First-principles data

a learned potential, quasi-harmonic to first order, on a structure that the potential relaxed and DFT didn't run on ScAl3Se6 (space group P-31c) finished: orientationally averaged coefficient of linear thermal expansion α at 300 K from a machine-learned interatomic potential = 11.8 ppm/K, MLIP-predicted mean CLTE, 300 K to 1000 K = 12.3 ppm/K, Grüneisen γ (300 K, ML potential) = 0.41, MLIP-predicted isochoric thermal pressure coefficient at 300 K = 0.48 MPa/K, a-axis CTE at 300 K (MLIP) = 15.3 ppm/K, α_b (300 K, MLIP) = 15.3 ppm/K
a learned potential, quasi-harmonic to first order, on a structure that the potential relaxed and DFT didn't run on cubic Ca₄Re₆O₁₉ (space group I23, no. 197) finished: orientationally averaged coefficient of linear thermal expansion α at 300 K from a machine-learned interatomic potential = 7.3 ppm/K, MLIP-predicted mean CLTE, 300 K to 1000 K = 8.5 ppm/K, Grüneisen γ (300 K, ML potential) = 1.10, MLIP-predicted isochoric thermal pressure coefficient at 300 K = 2.73 MPa/K, a-axis CTE at 300 K (MLIP) = 7.3 ppm/K, α_b (300 K, MLIP) = 7.3 ppm/K